Calculated properties

According to DFT (r2SCAN), Sr2AuN [R-3m] has a ΔE(VB1–VB2) of 0.00 eV. At the DFT (r2SCAN) level, Hf2VNi2Pd2As4 [Pm] shows a hafnium 5d occupation number per atom of 3.1, an EF-referenced center of mass of the occupied Hf 5d partial DOS of -3.25 eV, a vanadium 3d occupation number per atom of 3.9, an EF-referenced center of mass of the occupied V 3d partial DOS of -1.80 eV, a nickel 3d occupation number per atom of 8.9 and an EF-referenced center of mass of the occupied Ni 3d partial DOS of -2.32 eV. According to r2SCAN+rVV10, Na5InCl6 [C2/m] has a ΔE(VB1–VB2) of 2.11 eV. According to r2SCAN+rVV10, BiCuP2Se6 [R-3] has a mn* parallel to the (001) plane of 0.16 m₀ and an electron effective mass me* along the c direction of 1.1 m₀.